DFT results

When a surface O atom (bonded to H and Ti; accepting an H bond from O, donating an H bond to O; 0.1 Å below the surface's top heavy atom; O-Ti 1.84 Å; one of 3 alike) of hydroxylated anatase TiO2(001) at a terminal OH coverage of 4.7 nm⁻² is calculated with r2SCAN on r2SCAN+rVV10 geometries (remark: the real surface's full reconstruction is left out), the Bader atomic charge q(O) in the electronic ground state is -1.26 e, the O Bader charge (core-hole state, incl. hole charge) is -0.80 e and the range (max − min) of O 1s shifts over like atoms in the initial-state approximation is 0.17 eV.

We ran r²SCAN on O_i in zinc-blende InP (charge 0, atom: O with 1 P at 1.58 Å and 1 In at 2.09 Å, part of the defect) and found that its ground-state q_Bader(O) is -1.42 e.

We ran r2SCAN on r2SCAN+rVV10 geometries on a surface O atom (bonded to H and 3 In; 0.1 Å above the adsorbate-free surface's top heavy atom) beside reacted EtSH (split into C2H5S (on In) and H (on O)) on clean bixbyite In2O3(111) surface (θ = 0.56 nm⁻²) (remark: other products may be lower) and found that its Bader atomic charge q(O) in the electronic ground state is -1.32 e and its O Bader charge (core-hole state, incl. hole charge) is -1.00 e.

We ran r²SCAN on a vacancy of Hf in HfSiO4 in I41/amd (charge -2, atom: O with 1 O at 1.49 Å and 1 Si at 1.70 Å, 1.9 Å from the defect) and found that its ground-state q_Bader(O) is -0.78 e and its shift in the QTAIM atomic charge of O from its value in the defect-free crystal is 0.70 e.